Computed values

Q: What does PBEsol on r2SCAN+rVV10 geometries give for Zr-substituted rutile TiO₂ (3 Zr_Ti per 8-f.u. cell) (one quasirandom arrangement, vanishing stress tensor, sp. gr. Cm, ideal rutile crystal axes labeled so that a ≤ b) (remark: not checked against measurements)?
A: The mean Born effective charge of Ti along a is 5.78 e, the mean Born effective charge of Ti along b is 5.68 e, the mean Born effective charge of Ti along c is 7.07 e, the mean Born effective charge of Zr along a is 5.76 e, the mean Born effective charge of Zr along b is 5.79 e and the mean Born effective charge of Zr along c is 6.95 e.

Q: What does PBEsol on r2SCAN+rVV10 geometries give for rutile TiO2 with 1 Ge for Ti in 8 formula units ((101) film clamped to the lattice of RuO2, space group P-1, the ideal rutile cell's axes) (remark: not checked against measurements)?
A: The mean Born effective charge of Ti along a is 6.28 e, the mean Born effective charge of Ti along b is 6.02 e, the mean Born effective charge of Ti along c is 7.36 e, the mean Born effective charge of Ge along a is 4.94 e, the mean Born effective charge of Ge along b is 4.81 e and the mean Born effective charge of Ge along c is 5.38 e.

Task: estimate the PBEsol on r2SCAN+rVV10 geometries result for Te-substituted rutile TiO₂ (4 Te_Ti per 8-f.u. cell) (single SQS, zero stress, space group P1, ideal rutile axes with a ≤ b) (remark: not checked against measurements; functionals give different forms of the rutile cell).
Answer: mean Born effective charge of Ti along a 5.39 e, mean Born effective charge of Ti along b 5.16 e, mean Born effective charge of Ti along c 6.00 e, mean Born effective charge of Te along a 5.37 e, mean Born effective charge of Te along b 5.52 e and mean Born effective charge of Te along c 5.91 e

Q: What does PBEsol on r2SCAN+rVV10 geometries give for rutile TiO₂ with 1 Ba_Ti and 2 H_i per 16-f.u. cell (lowest-energy configuration found, relaxed to zero stress, space group P1, parent rutile axes with a ≤ b) (remark: not checked against measurements; the rutile cell is partly reconstructed; the rutile cell can't hold a distortion that may lower it)?
A: The mean Born effective charge of Ti along a is 5.63 e, the mean Born effective charge of Ti along b is 5.78 e, the mean Born effective charge of Ti along c is 6.90 e, the mean Born effective charge of Ba along a is 2.90 e, the mean Born effective charge of Ba along b is 2.98 e and the mean Born effective charge of Ba along c is 3.30 e.

Task: estimate the PBEsol on r2SCAN+rVV10 geometries result for anatase TiO₂:Mg,W (1 Mg and 1 W at Ti sites, 8-formula-unit cell) (lowest-energy configuration in the search, zero-stress geometry, symmetry P4̄2m, a ≤ b along the parent anatase axes) (remark: not checked against measurements).
Answer: mean Born effective charge of Ti along a 6.60 e, mean Born effective charge of Ti along b 6.60 e, mean Born effective charge of Ti along c 5.43 e, mean Born effective charge of Mg along a 2.64 e, mean Born effective charge of Mg along b 2.64 e and mean Born effective charge of Mg along c 2.41 e

Q: What does PBEsol on r2SCAN+rVV10 geometries give for an anatase TiO₂ supercell of 8 formula units with 1 Ti replaced by Be and 2 H added interstitially (relaxed to zero stress, lowest-energy configuration sampled, SG P1, axes as in ideal anatase, a ≤ b) (remark: not checked against measurements)?
A: The mean Born effective charge of Ti along a is 6.30 e, the mean Born effective charge of Ti along b is 5.82 e, the mean Born effective charge of Ti along c is 5.31 e, the mean Born effective charge of Be along a is 2.56 e, the mean Born effective charge of Be along b is 2.09 e and the mean Born effective charge of Be along c is 2.37 e.

Q: What does PBEsol on r2SCAN+rVV10 geometries give for anatase-phase TiO₂ in which hafnium replaces 1 of the titanium atoms in 8 formula units (space group P4̄2m, zero stress, ideal anatase axes with a ≤ b) (remark: not checked against measurements)?
A: The mean Born effective charge of Ti along a is 6.47 e, the mean Born effective charge of Ti along b is 6.47 e, the mean Born effective charge of Ti along c is 5.55 e, the mean Born effective charge of Hf along a is 5.81 e, the mean Born effective charge of Hf along b is 5.81 e and the mean Born effective charge of Hf along c is 5.75 e.

Q: What does PBEsol on r2SCAN+rVV10 geometries give for the 8-formula-unit anatase TiO₂ cell containing 1 Al_Ti and 1 F_O (lowest-energy ordering found, mechanically free, monoclinic Cm, ideal anatase axes chosen so that a ≤ b) (remark: not checked against measurements)?
A: The mean Born effective charge of Ti along a is 6.09 e, the mean Born effective charge of Ti along b is 6.36 e, the mean Born effective charge of Ti along c is 5.32 e, the mean Born effective charge of Al along a is 3.33 e, the mean Born effective charge of Al along b is 3.67 e and the mean Born effective charge of Al along c is 3.71 e.

Q: What does PBEsol on r2SCAN+rVV10 geometries give for rutile-type TiO₂ ((001) layer locked in plane to the IrO₂ lattice, P42/mnm space group, parent rutile cell with b ≥ a) (remark: not checked against measurements)?
A: The mean Born effective charge of Ti along a is 6.55 e, the mean Born effective charge of Ti along b is 6.55 e, the mean Born effective charge of Ti along c is 7.51 e, the mean Born effective charge of O along a is -3.27 e, the mean Born effective charge of O along b is -3.27 e and the mean Born effective charge of O along c is -3.75 e.

Q: What does PBEsol on r2SCAN+rVV10 geometries give for rutile TiO2 with 1 Hf for Ti in 8 formula units ((101) film clamped to the lattice of IrO2, space group P-1, the ideal rutile cell's axes) (remark: not checked against measurements; for one orientation of the dopants)?
A: The mean Born effective charge of Ti along a is 6.36 e, the mean Born effective charge of Ti along b is 6.02 e, the mean Born effective charge of Ti along c is 7.37 e, the mean Born effective charge of Hf along a is 6.13 e, the mean Born effective charge of Hf along b is 5.77 e and the mean Born effective charge of Hf along c is 7.03 e.

Q: What does PBEsol on r2SCAN+rVV10 geometries give for an anatase TiO₂ supercell of 16 formula units with 1 Ti replaced by Al and 1 H added interstitially (relaxed to zero stress, lowest-energy configuration sampled, SG P1, axes as in ideal anatase, a ≤ b) (remark: not checked against measurements)?
A: The mean Born effective charge of Ti along a is 6.45 e, the mean Born effective charge of Ti along b is 6.33 e, the mean Born effective charge of Ti along c is 5.55 e, the mean Born effective charge of Al along a is 3.71 e, the mean Born effective charge of Al along b is 3.40 e and the mean Born effective charge of Al along c is 3.62 e.

Task: estimate the PBEsol on r2SCAN+rVV10 geometries result for rutile TiO2 ((001) film strained 25% of the way to the lattice of MoO2, space group I212121, the ideal rutile cell's axes a ≤ b) (remark: not checked against measurements; its symmetry isn't settled).
Answer: mean Born effective charge of Ti along a 5.95 e, mean Born effective charge of Ti along b 5.95 e, mean Born effective charge of Ti along c 7.62 e, mean Born effective charge of O along a -2.98 e, mean Born effective charge of O along b -2.98 e and mean Born effective charge of O along c -3.81 e

Q: What does PBEsol on r2SCAN+rVV10 geometries give for rutile-phase TiO₂ containing 1 Al and 1 Ta in place of Ti atoms per 8 formula units (lowest-energy config. found, (110) film strained to match RuO₂, s.g. Cm, ideal rutile axes a ≤ b) (remark: not checked against measurements; for one orientation of the dopants)?
A: The mean Born effective charge of Ti along a is 5.95 e, the mean Born effective charge of Ti along b is 5.95 e, the mean Born effective charge of Ti along c is 6.66 e, the mean Born effective charge of Al along a is 3.69 e, the mean Born effective charge of Al along b is 3.69 e and the mean Born effective charge of Al along c is 4.21 e.

Q: What does PBEsol on r2SCAN+rVV10 geometries give for anatase TiO₂:Ba,Ta (1 Ba and 2 Ta at Ti sites, 8-formula-unit cell) (relaxed to zero stress, lowest-energy configuration sampled, SG P2, axes as in ideal anatase, a ≤ b) (remark: not checked against measurements)?
A: The mean Born effective charge of Ti along a is 5.80 e, the mean Born effective charge of Ti along b is 5.80 e, the mean Born effective charge of Ti along c is 5.12 e, the mean Born effective charge of Ta along a is 7.39 e, the mean Born effective charge of Ta along b is 7.39 e and the mean Born effective charge of Ta along c is 6.62 e.

Q: What does PBEsol on r2SCAN+rVV10 geometries give for rutile TiO2 ((100) film clamped to the lattice of RuO2, space group Pnn2, the ideal rutile cell's axes) (remark: not checked against measurements)?
A: The mean Born effective charge of Ti along a is 6.43 e, the mean Born effective charge of Ti along b is 6.23 e, the mean Born effective charge of Ti along c is 6.66 e, the mean Born effective charge of O along a is -3.21 e, the mean Born effective charge of O along b is -3.12 e and the mean Born effective charge of O along c is -3.33 e.

Q: What does PBEsol on r2SCAN+rVV10 geometries give for anatase TiO2 with 1 Y for Ti and 1 V for Ti in 8 formula units (lowest arrangement found, stress-free, space group Cm, the ideal anatase cell's axes a ≤ b) (remark: not checked against measurements; functionals give different space groups)?
A: The mean Born effective charge of Ti along a is 7.06 e, the mean Born effective charge of Ti along b is 6.28 e, the mean Born effective charge of Ti along c is 5.07 e, the mean Born effective charge of Y along a is 4.31 e, the mean Born effective charge of Y along b is 4.50 e and the mean Born effective charge of Y along c is 4.54 e.

Q: What does PBEsol on r2SCAN+rVV10 geometries give for Ca-doped SrTiO₃ perovskite (4 Ca replacing Sr per 8 f.u.) ((001) layer, ε_biaxial = 0%, one quasi-random configuration, SG Pm, pseudocubic setting with a ≤ b) (remark: not checked against measurements; for one orientation of the dopants)?
A: The mean Born effective charge of Ti along a is 6.15 e, the mean Born effective charge of Ti along b is 6.80 e, the mean Born effective charge of Ti along c is 6.92 e, the mean Born effective charge of O along a is -2.90 e, the mean Born effective charge of O along b is -3.11 e and the mean Born effective charge of O along c is -3.15 e.

Q: What does PBEsol on r2SCAN+rVV10 geometries give for Ge-substituted rutile TiO₂ (1 Ge_Ti per 8-f.u. cell) (film of Cm symmetry, (110) orientation, epitaxially clamped to IrO₂, axes of the rutile aristotype, a ≤ b convention) (remark: not checked against measurements; for one orientation of the dopants)?
A: The mean Born effective charge of Ti along a is 6.20 e, the mean Born effective charge of Ti along b is 6.20 e, the mean Born effective charge of Ti along c is 6.51 e, the mean Born effective charge of Ge along a is 5.01 e, the mean Born effective charge of Ge along b is 5.01 e and the mean Born effective charge of Ge along c is 5.37 e.

Q: What does PBEsol on r2SCAN+rVV10 geometries give for Ge-substituted rutile TiO₂ (1 Ge_Ti per 8-f.u. cell) (film of Cm symmetry, (110) orientation, epitaxially clamped to MoO₂, axes of the rutile aristotype, a ≤ b convention) (remark: not checked against measurements; for one orientation of the dopants)?
A: The mean Born effective charge of Ti along a is 5.31 e, the mean Born effective charge of Ti along b is 5.31 e, the mean Born effective charge of Ti along c is 7.15 e, the mean Born effective charge of Ge along a is 4.43 e, the mean Born effective charge of Ge along b is 4.43 e and the mean Born effective charge of Ge along c is 5.22 e.

Task: estimate the PBEsol on r2SCAN+rVV10 geometries result for TiO₂:Y (rutile, 2 Y_Ti + 1 V_O in 8 f.u.) (most stable ordering in the search, (110) layer under -2% equibiaxial strain, P1 phase, a ≤ b along the ideal rutile axes) (remark: not checked against measurements; for one orientation of the dopants).
Answer: mean Born effective charge of Ti along a 5.07 e, mean Born effective charge of Ti along b 5.07 e, mean Born effective charge of Ti along c 5.82 e, mean Born effective charge of Y along a 3.98 e, mean Born effective charge of Y along b 4.00 e and mean Born effective charge of Y along c 4.71 e

Task: estimate the PBEsol on r2SCAN+rVV10 geometries result for rutile-type TiO₂ ((110) film at +3% biaxial strain, space group Ima2, the ideal rutile cell's axes a ≤ b) (remark: not checked against measurements).
Answer: mean Born effective charge of Ti along a 5.84 e, mean Born effective charge of Ti along b 5.84 e, mean Born effective charge of Ti along c 7.18 e, mean Born effective charge of O along a -2.92 e, mean Born effective charge of O along b -2.92 e and mean Born effective charge of O along c -3.59 e

Task: estimate the PBEsol on r2SCAN+rVV10 geometries result for rutile TiO2 with 6 Hf for Ti in 8 formula units (one quasi-random cell, stress-free, space group Cm, the ideal rutile cell's axes a ≤ b) (remark: not checked against measurements).
Answer: mean Born effective charge of Ti along a 5.54 e, mean Born effective charge of Ti along b 5.54 e, mean Born effective charge of Ti along c 6.35 e, mean Born effective charge of Hf along a 5.45 e, mean Born effective charge of Hf along b 5.45 e and mean Born effective charge of Hf along c 6.55 e

Task: estimate the PBEsol on r2SCAN+rVV10 geometries result for rutile TiO2 with 1 Zr for Ti in 8 formula units ((110) film clamped to the lattice of IrO2, space group P1, the ideal rutile cell's axes a ≤ b) (remark: not checked against measurements; for one orientation of the dopants).
Answer: mean Born effective charge of Ti along a 6.34 e, mean Born effective charge of Ti along b 6.35 e, mean Born effective charge of Ti along c 6.82 e, mean Born effective charge of Zr along a 6.13 e, mean Born effective charge of Zr along b 6.14 e and mean Born effective charge of Zr along c 6.84 e

Task: estimate the PBEsol on r2SCAN+rVV10 geometries result for a periodic (111) heterostructure of alternating SrTiO₃ and CaTiO₃ perovskite layers (repeat unit of 1 then 3 cation planes, zero applied stress, P21 symmetry, axes a ≤ b ≤ c of the pseudocubic cell) (remark: not checked against measurements).
Answer: mean Born effective charge of Ti along a 7.07 e, mean Born effective charge of Ti along b 6.95 e, mean Born effective charge of Ti along c 6.95 e, mean Born effective charge of O along a -3.17 e, mean Born effective charge of O along b -3.14 e and mean Born effective charge of O along c -3.14 e

Q: What does PBEsol on r2SCAN+rVV10 geometries give for anatase TiO2 with 2 Gd for Ti and 1 O vacancy in 8 formula units (lowest arrangement found, stress-free, space group P1, the ideal anatase cell's axes a ≤ b) (remark: not checked against measurements; the anatase cell is probably only metastable; the anatase cell is partly reconstructed)?
A: The mean Born effective charge of Ti along a is 5.17 e, the mean Born effective charge of Ti along b is 4.95 e, the mean Born effective charge of Ti along c is 5.42 e, the mean Born effective charge of Gd along a is 4.02 e, the mean Born effective charge of Gd along b is 4.36 e and the mean Born effective charge of Gd along c is 4.37 e.

Task: estimate the PBEsol on r2SCAN+rVV10 geometries result for rutile-phase TiO₂ containing 1 N and 1 F in place of O atoms per 16 formula units (lowest arrangement found, stress-free, space group Fmm2, the ideal rutile cell's axes a ≤ b) (remark: not checked against measurements).
Answer: mean Born effective charge of Ti along a 6.10 e, mean Born effective charge of Ti along b 6.10 e, mean Born effective charge of Ti along c 7.39 e, mean Born effective charge of O along a -3.07 e, mean Born effective charge of O along b -3.07 e and mean Born effective charge of O along c -3.73 e

Q: What does PBEsol on r2SCAN+rVV10 geometries give for In/Cl co-substituted rutile TiO₂ (2 Ti-site In and 2 O-site Cl per 8 f.u.) (lowest arrangement found, stress-free, space group Imma, the ideal rutile cell's axes a ≤ b) (remark: not checked against measurements)?
A: The mean Born effective charge of Ti along a is 5.68 e, the mean Born effective charge of Ti along b is 5.68 e, the mean Born effective charge of Ti along c is 6.48 e, the mean Born effective charge of In along a is 3.69 e, the mean Born effective charge of In along b is 3.69 e and the mean Born effective charge of In along c is 3.98 e.

Q: What does PBEsol on r2SCAN+rVV10 geometries give for perovskite SrTiO3 with 2 Al for Ti and 1 O vacancy in 4 formula units (lowest arrangement found, stress-free, space group P4/mmm, pseudocubic axes a ≤ b ≤ c) (remark: not checked against measurements)?
A: The mean Born effective charge of Ti along a is 5.45 e, the mean Born effective charge of Ti along b is 5.45 e, the mean Born effective charge of Ti along c is 7.09 e, the mean Born effective charge of O along a is -2.61 e, the mean Born effective charge of O along b is -2.61 e and the mean Born effective charge of O along c is -2.67 e.

Task: estimate the PBEsol on r2SCAN+rVV10 geometries result for anatase-type TiO₂ with Ti-site co-doping by 1 Sc and 1 V per 16 formula units (relaxed to zero stress, lowest-energy configuration sampled, SG P1, axes as in ideal anatase, a ≤ b) (remark: not checked against measurements).
Answer: mean Born effective charge of Ti along a 6.45 e, mean Born effective charge of Ti along b 6.32 e, mean Born effective charge of Ti along c 5.68 e, mean Born effective charge of V along a 6.66 e, mean Born effective charge of V along b 6.11 e and mean Born effective charge of V along c 6.12 e

Task: estimate the PBEsol on r2SCAN+rVV10 geometries result for perovskite SrTiO3 with 1 Zr for Ti in 4 formula units ((001) film at +1% biaxial strain, space group P1, pseudocubic axes a ≤ b) (remark: not checked against measurements; for one orientation of the dopants).
Answer: mean Born effective charge of Ti along a 6.20 e, mean Born effective charge of Ti along b 6.20 e, mean Born effective charge of Ti along c 6.42 e, mean Born effective charge of O along a -2.93 e, mean Born effective charge of O along b -2.94 e and mean Born effective charge of O along c -3.00 e

Task: estimate the PBEsol on r2SCAN+rVV10 geometries result for rutile TiO2 with 1 Mg for Ti and 2 interstitial H in 8 formula units (lowest arrangement found, stress-free, space group Cm, the ideal rutile cell's axes a ≤ b) (remark: not checked against measurements).
Answer: mean Born effective charge of Ti along a 5.39 e, mean Born effective charge of Ti along b 5.59 e, mean Born effective charge of Ti along c 6.80 e, mean Born effective charge of Mg along a 2.45 e, mean Born effective charge of Mg along b 2.34 e and mean Born effective charge of Mg along c 2.57 e

Task: estimate the PBEsol on r2SCAN+rVV10 geometries result for TiO₂ in the rutile structure with Ti partially replaced by Sc and V (1 and 1, respectively, in 8 formula units) (lowest-energy configuration found, relaxed to zero stress, space group P1, parent rutile axes with a ≤ b) (remark: not checked against measurements).
Answer: mean Born effective charge of Ti along a 5.62 e, mean Born effective charge of Ti along b 5.73 e, mean Born effective charge of Ti along c 7.12 e, mean Born effective charge of V along a 6.21 e, mean Born effective charge of V along b 5.07 e and mean Born effective charge of V along c 6.62 e